Calculated properties

[optB88-vdW] CdCoSe2 [R3m, rhombohedral]: DOS within ~0.2 eV of EF = 0.646 states/eV per atom, mean carrier speed at the Fermi energy = 2.273 10⁵ m/s, spin polarisation of the electronic states near the Fermi level = -31.37 %, maximum site-projected spin moment = 1.896 μ_B
[GGA-PBEsol] Ru3Ir [Pmm2, orthorhombic], +1.5% (001) biaxial strain: DOS within ~0.2 eV of EF = 0.882 states/eV per atom
[LDA] hcp Al [P6_3/mmc, hexagonal], [1-100], [11-20] shear strain component = +3% (remark: doubtful: the differences between the cells may be largely numerical noise or rounding): DOS within ~0.2 eV of EF = 0.415 states/eV per atom, mean carrier speed at the Fermi energy = 14.97 10⁵ m/s
[LDA] VSnS2Se2 [P3m1, trigonal] (remark: doubtful): DOS within ~0.2 eV of EF = 0.293 states/eV per atom, spin polarisation of the electronic states near the Fermi level = 66.98 %
[GGA-PBE] TaWS4, ultrathin sheet: DOS within ~0.2 eV of EF = 0.412 states/eV per atom
[GGA-PBEsol] MoReS3Se [P3m1]: DOS within ~0.2 eV of EF = 0.601 states/eV per atom, maximum site-projected spin moment = 0.000 μ_B
[GGA-PBE] AlIn [P4/mmm, tetragonal]: DOS within ~0.2 eV of EF = 0.428 states/eV per atom, mean carrier speed at the Fermi energy = 14.56 10⁵ m/s
[GGA-PBE] TaNbN2 [P-6m2, hexagonal], uniaxial strain ε = +4.5% along [11-20]: DOS within ~0.2 eV of EF = 0.075 states/eV per atom, strain energy per atom = 32.52 meV/atom, uniaxial stress (tension positive) = 20.61 GPa
[RPBE] 1T-PdTe2: DOS within ~0.2 eV of EF = 0.500 states/eV per atom
[GGA-PBEsol] Sr2NbWO6 [P4/m, tetragonal]: DOS within ~0.2 eV of EF = 0.241 states/eV per atom
[GGA-PBEsol] Mo2CoNiSi2 [R-3m], -1% biaxial strain in the (0001) plane: DOS within ~0.2 eV of EF = 0.697 states/eV per atom, strain energy per atom = 2.399 meV/atom, average in-plane stress (tensile positive) = -2.347 GPa
[r²SCAN] RhPtPb4 [I422, tetragonal], [001], [110] shear strain component = +2.25%: DOS within ~0.2 eV of EF = 0.536 states/eV per atom
[r²SCAN] TaNbMo2 [Cmm2, orthorhombic]: DOS within ~0.2 eV of EF = 0.631 states/eV per atom, mean carrier speed at the Fermi energy = 6.205 10⁵ m/s
[GGA-PBE] InBiNi2O6 [R3, rhombohedral] (remark: doubtful: a missing or small moment may come from starting with too little spin, or none): DOS within ~0.2 eV of EF = 0.488 states/eV per atom
[r²SCAN] B31 NiSi, +1.6% (001) biaxial strain (remark: doubtful: the k-mesh, or the interpolation on it, may be too coarse): DOS within ~0.2 eV of EF = 0.241 states/eV per atom
[WC] BaHg2As2 [I4/mmm, tetragonal], +2.4% axial strain along [110] at fixed cross-section: DOS within ~0.2 eV of EF = 0.213 states/eV per atom, strain energy per atom = 3.334 meV/atom, uniaxial stress (tension positive) = 1.703 GPa
[GGA-PBEsol] Fe2Ni2N [P4/mmm], -1.2% biaxial strain in the (001) plane: DOS within ~0.2 eV of EF = 0.907 states/eV per atom, spin polarisation of the electronic states near the Fermi level = -64.46 %, maximum site-projected spin moment = 3.043 μ_B
[r²SCAN] Cu4O2SeS [P2, monoclinic], -2.25% (001) biaxial strain: DOS within ~0.2 eV of EF = 0.417 states/eV per atom
[r²SCAN] cubic BaFeO3: DOS within ~0.2 eV of EF = 0.146 states/eV per atom, spin polarisation of the electronic states near the Fermi level = 42.28 %, maximum site-projected spin moment = 3.393 μ_B
[r²SCAN] rock-salt InAs: DOS within ~0.2 eV of EF = 0.535 states/eV per atom, mean carrier speed at the Fermi energy = 8.007 10⁵ m/s
[GGA-PBE] SrCaNb2O6 [P4/mmm, tetragonal]: DOS within ~0.2 eV of EF = 0.236 states/eV per atom
[GGA-PBEsol] TiWTaC3 [P3m1, trigonal], -1.5% (0001) biaxial strain: DOS within ~0.2 eV of EF = 0.345 states/eV per atom, strain energy per atom = 8.767 meV/atom, average in-plane stress (tensile positive) = -9.159 GPa
[r2SCAN+rVV10] Co3Pd2Ni3 [Pm], +2% biaxial strain in the (001) plane: DOS within ~0.2 eV of EF = 1.044 states/eV per atom, spin polarisation of the electronic states near the Fermi level = -72.51 %, maximum site-projected spin moment = 2.097 μ_B
[LDA] NbMo4 [R-3m, rhombohedral]: DOS within ~0.2 eV of EF = 0.848 states/eV per atom